Calculated properties

| Crystal | Space group | Case | Theory | Remark | Result | expt. |
|---|---|---|---|---|---|---|
| MgSc2MoO6 | R3 | - | r²SCAN | - | theoretical lowest direct bandgap 0.43 eV | - |
| La2WN4 | Aea2 | spin-unpolarized | r²SCAN | - | theoretical lowest direct bandgap 1.39 eV | - |
| WSi2O7 | C2 | - | r2SCAN+rVV10 | - | theoretical lowest direct bandgap 2.63 eV | - |
| Bi2Mn4O9 | C2/c | - | HSE | - | theoretical lowest direct bandgap 2.05 eV; ρ_calc 7.09 g cm⁻³; energy relative to the most stable decomposition products 49 meV/atom | - |
| MgV2O6 | Cmce | - | HSE | - | theoretical lowest direct bandgap 4.40 eV | - |
| Mn4O5(OH)3 | P1 | - | r2SCAN+U | - | theoretical lowest direct bandgap 0.37 eV | - |
| CoAl2Se4 | P2_1/m | - | r2SCAN+rVV10 | - | theoretical lowest direct bandgap 1.32 eV | - |
| CuZr2O5 | P21 | - | r²SCAN | - | theoretical lowest direct bandgap 0.64 eV | - |
| Au2O3Se3S | P2_1/m | - | HSE06+D3 | - | theoretical lowest direct bandgap 1.67 eV; ρ_calc 7.11 g cm⁻³ | - |
| V3O4 | I4_1md | - | r²SCAN | - | theoretical lowest direct bandgap 0.43 eV | - |
| BaFe4O7 | P-31c | - | r2SCAN+U | - | theoretical lowest direct bandgap 2.42 eV | - |
| Ga4VO8 | C2/m | - | HSE | - | theoretical lowest direct bandgap 3.19 eV; ρ_calc 5.32 g cm⁻³; energy relative to the most stable decomposition products -6 meV/atom | - |
| KCuS | Pnma | - | HSE | - | theoretical lowest direct bandgap 2.98 eV | - |
| NaOsSiO5 | C2/c | - | HSE | - | theoretical lowest direct bandgap 2.44 eV; ρ_calc 5.76 g cm⁻³; energy relative to the most stable decomposition products -18 meV/atom | - |
| BaSe | Cmcm | - | HSE | - | theoretical lowest direct bandgap 2.58 eV | BaSe (NaCl type, Fm-3m): smallest direct gap 3.66 eV (single crystal, 2 K, direct gap at X point) |
| Sn2GeSi | R3m | - | r²SCAN | - | theoretical lowest direct bandgap 0.14 eV | - |
| In3Ga2Sb5 | C2 | - | r2SCAN+rVV10 | - | theoretical lowest direct bandgap 0.21 eV | - |
| SrScAlTiO6 | R3 | - | HSE | - | theoretical lowest direct bandgap 5.09 eV | - |
| CuCdSi3As5 | Cc | - | r2SCAN+rVV10 | - | theoretical lowest direct bandgap 0.43 eV | - |
| SrTiSi4N7 | P63mc | - | r²SCAN | - | theoretical lowest direct bandgap 0.74 eV; theoretical fundamental gap including spin–orbit effects 0.41 eV | - |
| SrCu2F6 | Pbcn | - | r²SCAN | - | theoretical lowest direct bandgap 1.72 eV | - |
| NdCrOTe | P4/nmm | - | HSE | 4f levels left out | theoretical lowest direct bandgap 1.85 eV | - |
| Cs2HgS2 | I4/mmm | - | HSE | - | theoretical lowest direct bandgap 3.11 eV; theoretical fundamental gap including spin–orbit effects 3.05 eV | - |
| CoMn2O5(OH) | Pmn2_1 | - | HSE | - | theoretical lowest direct bandgap 2.69 eV | - |